Q: What does ωB97M-V/SMD//B3LYP-D4 give for HF<sub>2</sub>⁻ attack on a Si(OSiH<sub>3</sub>)(OH)<sub>2</sub>-OSiH<sub>3</sub> cluster representing SiO<sub>2</sub> with Si–O bond rupture in aqueous medium (2 added explicit waters, c(etchant) = 1 mol/L, along the associative path) (remark: this method missed its lab check; the change with temperature is unreliable)?
A: The Δ‡G at 80 °C (greatest increase from the reactants or any preceding local minimum) is 53.4 kJ/mol and the common logarithm of the transition-state theory (TST) rate per bond per second in 1 molar etchant at 80 °C is 5.0.

Task: estimate the optB88-vdW//rev-vdW-DF2 result for SiH<sub>2</sub>I<sub>2</sub>* dissociation into SiH<sub>2</sub>I* and I* on Si-terminated CoSi<sub>2</sub>(111) with 9.0 preadsorbed Cl atoms per nm² (A = 1.12 nm²) (remark: the same calculation in rev-vdW-DF2 missed its lab check on clean surfaces' barriers; the surface itself rearranges; the layer rearranges into a higher form than its reference, and a lower one may exist; may include a further rebuilding of the surface; only an estimate, as no saddle converged).
Answer: reverse reaction barrier with respect to separately adsorbed products 1.28 eV

Task: estimate the r2SCAN result for an O atom (bonded to 3 In; 2.73 Å from the defect) at two interstitial H from a split H2 (charge 0; as one H on metal and a hydroxyl; the metals nearest to either H are In at 1.8 Å, Zn at 2.3 Å, In at 2.6 Å, In at 2.8 Å and In at 3.2 Å) in amorphous In-Zn oxide (In:Zn = 5:1) (remark: not checked against measurements; a learned potential made the glass; with the core hole its sign may differ).
Answer: initial-state chemical shift of the O 1s binding energy from its mean in the defect-free film -0.33 eV and initial-state contribution to the O 1s binding energy shift, referenced to the same atom with no defect present -0.04 eV

Q: What does HSE06-D3(BJ)//r2SCAN+rVV10 give for the reaction OH* + aniline → NHPh* + H2O (surface group's replacement) on amorphous InGaZnO4 with 6.9 OH per nm² (1.16 nm² cell) (remark: not checked against measurements; one patch of a glass that a learned potential made)?
A: The reactant adsorption energy (negative if bound) is -1.21 eV, the E<sub>rxn</sub> at the preferred site among those considered (non-interacting reactants to non-interacting products) is -0.47 eV and the ΔE (separated reactants → adsorbed products, before desorption) is -0.82 eV.

Task: estimate the DD-RSH-CAM result for the point defect Cr<sub>i</sub> in BiSbTe<sub>3</sub> (P2/m) (atomically ordered alloy).
Answer: nearest-neighbor Cr-Te distance (charge state +2) 2.88 Å and nearest-neighbor Cr-Te distance (charge state +1) 2.93 Å

Q: What does HSE06-D3(BJ) on r2SCAN+rVV10 geometries give for SnSSe (Se-Sn-S from the top) on PtSe<sub>2</sub> halfway between AbC AbC and AbC BcA stacking (stacking notation starts at the bottom, capitals mark anions, common in-plane lattice imposed on the layers) (remark: not checked against measurements)?
A: The dipole potential step (upper vacuum relative to lower vacuum) is 345.2 mV.

Task: estimate the rev-vdW-DF2 result for atomic I adsorbed on Co/Si-terminated CoSi(100) precovered with 6.0 I per nm² (1.17 nm² cell).
Answer: Bader charge on the adsorbate (net) -0.30 e, work function shift upon adsorption -0.01 eV and largest harmonic frequency of the adsorbed species 84 cm-1

Task: estimate the PBEsol ΔSCF on r2SCAN+rVV10 geometries result for a surface Zr atom (bonded to 6 O, and to F of the adsorbate; 1.4 Å below the adsorbate-free surface's top heavy atom; one of 2 alike) beside intact adsorbed SiF4 on bare m-ZrO<sub>2</sub>(-111) surface (adsorbed at a surface density of 0.75 × 10¹⁴ per cm²) (remark: its lab check passed, but had no case like this; its calibration, in a metal, may not carry over; at best metastable, as a reacted form is lower; less sure for a transition metal in a compound).
Answer: BE(Zr 3d5/2) relative to E<sub>vac</sub> of the surface prior to adsorption (single-line experimental calibration) 186.59 eV